Calculations on Cu$_{2}$NiO$_{3}$ in C2/m with r²SCAN yield a mass density of 6.72 g/cc and an energy of cohesion of 4.30 eV atom⁻¹.